Simulation summary

Sc$_2$Se$_2$Te (Immm, orthorhombic) by r²SCAN → hole effective mass (harmonic mean over directions) 0.256 m_0
Ga3AlAsSb3 (Pmm2) by r²SCAN → lowest zone-centre optic mode frequency (negative when imaginary) 57.82 cm-1, average κ$_L$ at 300 K 25.43 W m-1 K-1, average lattice thermal conductivity of the isotopically pure crystal at 300 K 25.86 W m-1 K-1
TiSTe (P-6m2), at 3 GPa by LDA → magnetization M 0.00 μ_B/atom
Na$_3$Ba$_3$P$_2$Sb (P$\bar{6}$2m, hexagonal) by r²SCAN (remark: without LO-TO splitting) → highest phonon wavenumber at q = 0 (without LO–TO splitting) 199 cm-1
Li$_2$GeSe$_3$ (Imm2, orthorhombic) by r²SCAN-L → hole effective mass (harmonic mean over directions) 1.015 m_0
MnAl2S2Se2 (P1) by M08-HX → magnetization M 0.71 μ_B/atom
intermetallic Hf$_4$CuZn (P4/mmm, tetragonal) by MACE-MPA-0 (machine-learned potential) → B$_0$ 117 GPa
MgZrRuCu (P4mm) by GGA-PBEsol → B$_0$ 113 GPa
intermetallic Ag$_2$PtCuAl$_2$ (C2, monoclinic) by r²SCAN+rVV10 (remark: doubtful: the cells may differ in a second way, such as a distortion that only some of them made, so their differences needn't come from the stated change) → mean atomic volume 15.2 Å^3/atom
YInSc$_2$Al$_2$N$_6$ (Cm, monoclinic) by HSE → calculated smallest valence-to-conduction band gap at the same k-point 2.616 eV
SnGeSeTe (P4mm, tetragonal), at 4.5 gigapascals by GGA-PBEsol (remark: without LO-TO splitting) → highest phonon wavenumber at q = 0 (without LO–TO splitting) 151 cm-1
BeSe (P42/mnm) by PBEsol+D3(BJ) (remark: doubtful: it includes the strain energy of another functional's geometry) → formation energy -0.69 eV/atom
Cd$_2$Si$_3$GeO$_{10}$ (P$\bar{1}$, triclinic) by DD-r²SCANH → calculated smallest valence-to-conduction band gap at the same k-point 6.549 eV
Si$_7$C (Cm, monoclinic) by HSE → formation energy 0.22 eV/atom
Cd$_2$Zn$_3$S$_2$Se$_3$ (Imm2, orthorhombic) by RS-DDH → calculated band gap E$_g$ 2.10 eV
Rb4H4TeSSe2 (Cm) by optPBE-vdW → mean atomic volume 30.4 Å^3/atom
In$_5$AlP$_6$ (indium aluminum phosphide) (P3m1, trigonal) by LDA → conduction-band effective mass 0.08 m_0
MoSnPtS6 (Cm) by r²SCAN → calculated band gap E$_g$ 0.00 eV
K$_4$TeSe (P4/mmm, tetragonal), at the lattice parameters of Rb$_4$TeSe by vdW-DF-cx → calculated band gap E$_g$ 1.91 eV
Rb$_2$K$_2$HgP$_2$ (rubidium potassium mercury phosphide) (R$\bar{3}$m, rhombohedral) by DD-RSH-CAM → calculated band gap E$_g$ 1.94 eV
Zr4InAl (P-6m2) by LDA → mean atomic volume 20.3 Å^3/atom
intermetallic RuNiCu (I4mm, tetragonal) by r²SCAN → mean atomic volume 11.9 Å^3/atom
intermetallic CuPdAg$_4$ (C2/m, monoclinic) by MS-B86bl → N(E) within ~0.2 eV of E$_F$ 0.307 states/eV per atom
BaSe$_3$ (barium selenide) (P4/mbm, tetragonal) by PET-OMat-S+D3(BJ) (machine-learned potential) → elastic-constant Debye temperature T$_D$ 220.1 K
intermetallic YCu$_4$Ga (Cmmm, orthorhombic) by PET-OMAD-S (machine-learned potential) → formation energy -0.32 eV/atom
Zr$_2$GaSb$_3$ (zirconium gallium antimonide) (P$\bar{4}$m2, tetragonal), shear strain of +2.4% between the [100] and [001] directions by SevenNet-0 (machine-learned potential) → lowest zone-centre optic mode frequency (negative when imaginary) 42.47 cm-1
CdSO4 (cadmium(II) sulfate) (Cmcm) by PET-OMAD-S (machine-learned potential) → B$_0$ 59 GPa
intermetallic V$_8$NiPd$_2$Pt (C2/m, monoclinic) by vdW-DF2 → mean atomic volume 14.6 Å^3/atom
In2CO (I-42d) by GGA-PBEsol → lowest zone-centre optic mode frequency (negative when imaginary) 97.48 cm-1
HfTiNi2Ge4 (P4mm) by r²SCAN → formation energy -0.47 eV/atom
Te2Se (P63mc), at 6 GPa by LDA → lowest zone-centre optic mode frequency (negative when imaginary) 40.71 cm-1
intermetallic W$_5$Ta$_4$ (C2/m, monoclinic) by r²SCAN → N(E) within ~0.2 eV of E$_F$ 0.574 states/eV per atom